Within r2SCAN on HSE06 geometries, a Sr substitutional on Ga in beta-Ga2O3 (charge 0, spin 1/2, on the Ga site with 6 O at a mean 2.00 Å, about C1 symmetry, nucleus: Ga with 6 O at 1.93 to 2.06 Å, 4.1 Å from the atom with the most spin) (remark: a lower, rearranged state exists) is found to have a ⁶⁹Ga quadrupole coupling constant of 17.5 MHz and a site spin magnetisation (Voronoi-cell integration) of 0.001 electrons.